Compound; Symmetry; System; Theory; Remark; Result
Föppl-structure LiO; -; [1-100] axis strained uniaxially by +0.75%; AM05; doubtful; hole mass (harmonic mean over directions) 2.630 m_e
GaInO3; P2/m, No. 10; -; PBEsol; doubtful; hole mass (harmonic mean over directions) 1.861 m_e
H4MnAs3NS6; R3, No. 146; +0.75% (0001) biaxial strain; r2SCAN; -; "hole mass (harmonic mean over directions) 2.001 m_e; largest spin moment on one atom 4.448 μB; energy relative to the unstrained cell 0.434 meV/atom; mean in-plane stress, positive in tension 0.500 GPa"
SiO2; P6322; -; mBJ; doubtful; hole mass (harmonic mean over directions) 2.140 m_e
NaNbS2; P-6m2, No. 187; -3% equibiaxial strain in (0001), other strain components zero; HSE06; doubtful; hole mass (harmonic mean over directions) 0.650 m_e
BiSb3SeTe5; -; sheet, +2% uniaxial strain in its plane, at right angles to a shortest lattice vector; r2SCAN; -; "hole mass (harmonic mean over directions) 0.457 m_e; energy relative to the unstrained cell 2.032 meV/atom; uniaxial stress, positive in tension 1.004 N/m"
InGa7Se7S; P3m1, No. 156; +3% equibiaxial strain in (0001), other strain components zero; r²SCAN+D3(BJ); -; "hole mass (harmonic mean over directions) 0.307 m_e; energy relative to the unstrained cell 15.93 meV/atom; mean in-plane stress, positive in tension 3.340 GPa"
Ga2S2ClI; Pmm2, No. 25; -; rev-vdW-DF2; doubtful; hole mass (harmonic mean over directions) 0.476 m_e